DFT results

Compound & Space group & Case & Functional & Remark & Result \\
\hline
sulvanite Cu3VS4 & P-43m & temperature: 300, doping: 20 & r²SCAN's bands with HSE06's correction to the gap (without spin-orbit coupling) & - & calculated band gap of the bands used, negative for an overlap 2.03 eV \\
AlBV & Cmcm, No. 63 & - & DFT (r2SCAN) & - & volume 10.8 Å³/atom \\
Cu$_6$HfSi$_2$ & P4/mmm, No. 123 & - & DFT (r2SCAN) & - & net moment 0.00 μB/atom \\
CuPtSn$_2$ & P-3m1, No. 164 & - & r²SCAN+rVV10 & - & density 10.70 g/cm³; energy above competing phases 2 meV/atom; cohesive energy 4.63 eV/atom; states at Fermi level 0.33 per eV per atom \\
O$_5$TiTm$_2$ & Pnma, No. 62 & start: r²SCAN & G0W0@r²SCAN & 4f levels left out & least direct gap by G0W0 from r2SCAN 5.97 eV; excess of the least direct gap over the band gap by G0W0 from r2SCAN 0.13 eV \\
GeSi$_7$ & P-43m, No. 215 & - & DFT (r2SCAN) & - & energy of the cheapest swap of two unlike atoms -0.01 eV \\
MgNd$_2$O$_6$Zr & P2$_1$/c, No. 14 & - & the study of doping limits (r²SCAN, against HSE06's band edges) & - & p-type doping limit above the valence-band top 2.01 eV; n-type doping limit below the conduction-band bottom 0.93 eV \\
Ba$_3$Bi$_4$Pd$_4$ & Immm, No. 71 & - & r²SCAN+rVV10 & - & mean surface energy of the equilibrium shape 0.67 J/m²; share of the equilibrium shape on its main form of face 27 %; flatness of the equilibrium shape 1.01; elongation of the equilibrium shape 1.02; sphericity of the equilibrium shape 0.96; formation energy of a 5 nm particle -0.550 eV per atom \\
Zr7Pt3 & P63mc & (10-10) surface & DFT (r2SCAN) & on (10−10), next to Zr & energy of H2S's fragments side by side in r2SCAN -3.46 eV \\
Ag$_7$Cr$_8$Hf$_8$S$_{32}$Zn & Fmm2, No. 42 & - & hybrid DFT (HSE06) & - & calculated band gap 0.00 eV \\
AsIn$_3$S$_2$ & Immm, No. 71 & - & DFT (r2SCAN) & - & net moment 0.00 μB/atom \\
K$_2$Se$_4$SnSr & I-42m, No. 121 & - & HSE06+D3 & - & energy of formation -1.37 eV/atom \\
BiGdS$_3$ & Pnma, No. 62 & - & DFT (r2SCAN) & - & shear modulus 26 GPa; Young's modulus 66 GPa \\
Mo$_{16}$O$_{64}$SnZr$_7$ & C2/m, No. 12 & - & hybrid DFT (HSE06) & - & calculated band gap with spin-orbit coupling 4.51 eV \\
O$_9$Pb$_3$Ti$_2$Zr(100) surface & Pmm2, No. 25 & - & DFT (r2SCAN) & - & surface energy 0.85 J/m2 \\
CuN$_{32}$Si$_{15}$ & R-3, No. 148 & - & DFT (r2SCAN) & - & calculated band gap 0.00 eV \\
OsY$_2$(001) surface & Pnma, No. 62 & - & DFT (r2SCAN) & on (001), next to Os and Y & energy of CH4's fragments side by side in r2SCAN -0.57 eV \\
Al$_3$IrSc$_3$Si$_2$ & P-62m, No. 189 & - & DFT (r2SCAN) & - & volume 17.1 Å³/atom \\
Ti3Cu4Al2 & Cmcm & - & DFT (r2SCAN) & - & shear modulus 79 GPa; Young's modulus 198 GPa \\
CuTeTl(100) surface & P2$_1$/m, No. 11 & - & r²SCAN+rVV10 & - & surface energy 0.32 J/m2 \\
AgSbTe & C2/m, No. 12 & - & r²SCAN+rVV10 & - & volume 30.5 Å³/atom \\
As$_5$Ca$_2$Ni$_6$ & C2/m, No. 12 & - & DFT (r2SCAN) & - & density 6.70 g/cm³; energy above competing phases 100 meV/atom; cohesive energy 4.10 eV/atom; states at Fermi level 0.56 per eV per atom \\
tilasite (AsCaFMgO$_4$) & - & (100)-oriented surface & r²SCAN+rVV10 & - & surface energy 0.75 J/m2 \\
Nd3Cu4Ge4 & Immm & (001) surface & DFT-PBEsol & - & surface energy 1.48 J/m2 \\
ZrIrAl & Amm2 & - & DFT (r2SCAN) & - & density 10.17 g/cm³; energy above competing phases 125 meV/atom; cohesive energy 6.37 eV/atom; states at Fermi level 0.62 per eV per atom \\
N$_2$TaTi$_3$(100) surface & Cmcm, No. 63 & - & DFT (r2SCAN) & - & work function 3.56 eV \\
Al$_2$Fe$_3$Ge(10-12) surface & P6$_3$/mmc, No. 194 & - & DFT (r2SCAN) & - & adsorption energy of O by r2SCAN -1.12 eV \\
Al12Pb & I4/mmm & (321) surface & DFT (r2SCAN) & - & surface energy 0.85 J/m2 \\
Ni4B3 & C2/c & interstitial Li & DFT (r2SCAN) & - & binding energy of one added Li atom -1.18 eV; voltage for one added Li atom -1.18 V; volume that one added Li atom takes up 11.6 Å³; change of the cell's net moment with one Li atom added 0.00 μB \\
Ba$_3$Rh$_2$Zn$_7$ & I4/mmm, No. 139 & - & DFT (r2SCAN) & - & energy of formation -0.31 eV/atom \\
BiGeTe$_3$ & R-3, No. 148 & start: HSE06 & G0W0@HSE06 & - & least direct gap by G0W0 from HSE06 0.71 eV; excess of the least direct gap over the band gap by G0W0 from HSE06 0.00 eV \\
Ag$_2$BiPd$_5$ & I4/mmm, No. 139 & - & DFT (r2SCAN) & - & elongation of the equilibrium shape 1.01; flatness of the equilibrium shape 1; mean surface energy of the equilibrium shape 1.149 J/m²; formation energy of a 5 nm particle -0.016 eV per atom; sphericity of the equilibrium shape 0.93 \\